Formula; System; Method; Remark; Oxygen K-edge photoabsorption onset (defined by σ reaching 0.25 Mb) [eV]; E_centroid (O K-edge XAS, 528–548 eV) [eV]; Energy position E_max of the only O K-edge XAS maximum [eV]
InGaZnO4 (amorphous, low density, 5.53 g/cm³); "O atom (neighbours Ga at 1.82 Å (which has 4 O), Zn at 1.98 Å (5 O), In at 2.14 Å (4 O); 2.4 Å from the defect) at an O vacancy (charge 0; the missing O was bonded to 1 In and 2 Ga; nearest metals Ga at 1.6 Å, In at 1.7 Å, Ga at 2.5 Å, Zn at 3.0 Å and Ga at 3.5 Å), broadening of 1 eV, energy axis shifted so the ZnO peak matches experiment"; r2SCAN with a full core hole; "such values missed their lab check; a learned potential made the glass"; 531.77; 538.28; 535.1